Benchmark for MgO6H12I8 (P-1)

Density: expt.: 3.4 g/cm³ (single crystal) | calculated: r²SCAN+rVV10 3.69 g/cm³